Computed values

According to rSCAN, LiSbTe2 [No. 166] has a m_e* of 0.17 m₀.
According to PBEsol, Na4Mg3ZnAs4 [No. 121] has a m_e* of 0.09 m₀.
According to PBEsol, chalcopyrite-type LiPN2 (at 5 GPa) has a m_e* of 0.43 m₀.
According to PW91, MgZnSe2 [P3m1] has a m_e* of 0.13 m₀.